Simulation summary

ωB97X-D3(BJ) run on gaseous CoOF, name: fluorooxocobalt finished: Co-O distance = 1.615 Å, Co-F distance = 1.765 Å, F-Co-O angle = 180 degrees
ωB97X-D3(BJ) run on gaseous CoOI⁺, quartet, rearranged, cation of: iodooxocobalt finished: Co-O distance = 1.768 Å, Co-I distance = 2.602 Å, I-Co-O angle = 49 degrees
ωB97X-D3(BJ) run on gas-phase protolysis Co(acac)2 + HCOOH → Co(HCOO)(acac) + Hacac, Hacac: acetylacetone (enol), acac: acetylacetonate finished: Co-O distance (reacting bond in the first reactant) = 1.95 Å, Co-O Mayer bond order (reacting bond in the first reactant) = 0.97, Hirshfeld charge on the Co in the first reactant = 0.43 e, H-O distance (reacting bond in the second reactant) = 0.97 Å, H-O Mayer bond order (reacting bond in the second reactant) = 0.95
ωB97X-D3(BJ) run on gaseous Co(OH)⁻, quartet, anion of: hydroxocobalt finished: Co-O distance = 1.868 Å
ωB97X-D3(BJ) run on product complex of the gas-phase ligand exchange Co(acac)2 + AlH3 → CoH(acac) + AlH2(acac), quartet; acac: acetylacetonate finished: Co-O distance (bond that the reaction breaks) = 3.05 Å, Co-O Mayer bond order (bond that the reaction breaks) = 0.00, Al-H distance (bond that the reaction breaks) = 3.80 Å, Al-H Mayer bond order (bond that the reaction breaks) = 0.00, Co-H distance (bond that the reaction forms) = 1.59 Å, Co-H Mayer bond order (bond that the reaction forms) = 0.98